Calculated properties

crystal  space group  case  theory  ⟨d(B–O)⟩ over 2 O neighbors of the defect B [Å]  carbon–oxygen bond distance in the defect center [Å]
quartz (silicon dioxide)  P3$_{2}$21, trigonal  substitutional boron on the silicon site neighboring substitutional carbon on the oxygen site, C1 geometry, q = +1  PBEsol at r2SCAN's lattice  1.342  1.279